titanium trialuminide (TiAl3) [No. 139], vacancy-assisted vanadium migration, V substituting for Al together with an Al vacancy as the initial state, whose lowest-energy solute-vacancy complex places V on an Ti site by optB86b-vdW on r2SCAN geometries -> magnetic moment of V (at the transition state) 0 μB
amorphous In-Zn-O with In:Zn = 1:1, In atom (bonded to 6 O; 2.00 Å from the defect) at an O vacancy (charge +2; the missing O was bonded to 3 In and 1 Zn; nearest metals In at 2.0 Å, Zn at 2.2 Å, In at 2.4 Å, In at 2.5 Å and In at 3.5 Å) by DFT (r2SCAN) (remark: not checked against measurements; a learned potential made the glass; without the cell's charged background, about 0.2 eV higher per unit of positive charge; with the core hole its sign may differ) -> initial-state In 1s binding-energy shift (relative to its element's mean in the defect-free film) 0.47 eV, initial-state In 1s binding-energy shift (relative to the same atom without the defect) 0.13 eV
cleavage of the Si–C bond in Si(OH)F2-CH3, a molecular model of low-k organosilicate glass, by the NH2O⁻ ion in water, extra explicit waters: 3, etchant: 1 M, mechanism: associative by PBE0-D3(BJ)/SMD//B3LYP-D4 (remark: this method missed its lab check) -> Gibbs energy barrier at 25 °C (largest rise from the reactants or any minimum reached first, even off the path) 119.3 kJ/mol, log10 of the Eyring rate per bond in s⁻¹ (25 °C, 1 mol/L of etchant) -8.1
a 5-atom Co cluster on hydroxylated monoclinic HfO2(-111), with 2.3 terminal OH and 2.3 bridging OH per nm², lowest form found, unreacted with the surface by rev-vdW-DF2 (remark: the same calculation in r2SCAN+rVV10 missed its lab check; rests on an intact structure that is metastable against reacting with the surface) -> energy to split into adsorbed clusters of 3 and 2 atoms 1.77 eV
tin(IV) sulfide (SnS2) [No. 164], 1T polytype, shear on the (0001) plane along [2-1-10], all other stress components relaxed by r2SCAN+rVV10 (remark: the indices depend on the axes' setting, which may be turned 180° about c from the usual one) -> strain energy (at 8.8% shear strain) 3.8 meV/atom, strain energy (at 10.5% shear strain) 4.8 meV/atom
SiFI2* dissociation to SiI2* + F* on the CoSi2(110) surface exposing both Co and Si by harmonic transition-state theory on r2SCAN+rVV10//rev-vdW-DF2 (remark: the same calculation in rev-vdW-DF2 missed its lab check on barriers) -> log10 of the forward rate constant in s⁻¹ (200 °C) 3.3, log10 of the forward rate constant in s⁻¹ (300 °C) 4.9, log10 of the forward rate constant in s⁻¹ (400 °C) 6.0
gas-phase reaction W(CO)5(NMe3) → W(CO)4(NMe3) + CO by a collision-limit estimate on ωB97M-V//PBE0-D3(BJ) (remark: not checked against measurements) -> log10 of an upper bound on the high-pressure rate constant in s⁻¹ (200 °C) 0.4, log10 of an upper bound on the high-pressure rate constant in s⁻¹ (300 °C) 3.5, log10 of an upper bound on the high-pressure rate constant in s⁻¹ (400 °C) 5.7
the second transition state in the aqueous cleavage of the Si-C bond of SiH-CH2 at a corner of the cage Si4(CH2)6, whose other corners bear H (a cluster model of SiC) by acid hydrolysis with H3O⁺, 3 further explicit waters, etchant at 1 mol/L, dissociative path; at this point: Si-C breaks by B3LYP-D4/C-PCM -> Si-C distance (bond to the leaving group) 2.376 Å, magnitude of the imaginary frequency 223 cm-1
isolated Sc atom on substrate-free 1T-PtS2 single layer with a cross-layer S vacancy pair on nearest-neighbour top and bottom sites, at the site where it adsorbs by r2SCAN+rVV10 (remark: this method missed its lab check) -> distance from the sheet's mid-plane 1.32 Å
second transition state in the aqueous oxidation of the Si-Ge bond of SiH(OH)2-GeH3 (a cluster model of SiGe) by H2O2 with HCl, 3 further explicit waters, etchant at 1 mol/L, its parts already together, multistep oxidation; at this point: H transfer by B3LYP-D4/C-PCM -> Si-Ge distance (bond to the leaving group) 2.406 Å, magnitude of the imaginary frequency 403 cm-1
tantalum at the Σ5 (001) twist grain boundary in body-centered cubic molybdenum, Mo substitutional site, 3.4 Å off the boundary plane, 1 solute/0.99 nm² by DFT (r2SCAN) (remark: this method missed its lab check) -> segregation energy from a substitutional site in bulk Mo (negative if bound) 0.11 eV
a regular Al-O bond near the interface of Al2O3 on cation-terminated In0.5Ga0.5As(001), 1.3 Å into the amorphous Al2O3 from interface 1, the upper cation-terminated (001) face of In0.5Ga0.5As against Al2O3, total charge 0, reaction: among the atoms of Al-O + HCl, a step that breaks In-Cl, O-Al, Al-O and O-H and forms As-In, O-H, Al-O and Al-Cl by RPBE (remark: one path at one site in one model; an end point may not be fully relaxed; the path dips below its end; not checked against measurements) -> energy of the final state relative to the neutral site alone and HCl in the gas 1.86 eV